Calculated properties

Au3NbTe4 (P-42m) by DFT-r2SCAN → energy relative to the P-43m ordering 184.9 meV per atom
Hg3ZnS4 (Amm2), Ima2 order by DFT-r2SCAN → energy relative to the P-43m ordering 12.58 meV per atom
ScB3N4 (P-43m), ordered P-42m structure by DFT-r2SCAN (remark: doubtful: a label or description may not fit the structure that was computed) → energy relative to the P-43m ordering 0.000 meV per atom
ordered Hg0.25Zn0.75S (Amm2), ordered Imm2 structure by PET-OMAD-S (machine-learned potential) → energy relative to the P-43m ordering 7.438 meV per atom
NaAg3HfS4 (P-42m) by DFT-PBEsol → energy relative to the P-43m ordering 157.0 meV per atom